DFT results

Crystal & Case & Method & Remark & Ir 4f7/2 core-level binding energy relative to EF (calibrated against one experimental peak) [eV] & ΔBE(Ir 4f7/2) vs. the substrate peak [eV] \\
\hline
Ir(111) with a quarter monolayer of O adsorbed at fcc hollows in a (2×2) pattern & surface Ir atom (bonded to O and 9 Ir, and to Si of the adsorbate; 1.1 Å below the adsorbate-free surface's top heavy atom; one of 2 alike) beside reacted trisilylamine (split into H4NSi3 (on Ir and O) and 5 × H (on Ir)), at a coverage of 0.98/nm² & RPBE ΔSCF on r²SCAN+rVV10 geometries & its lab check passed, but had no case like this; other products may be lower & 60.73 & -0.08 \\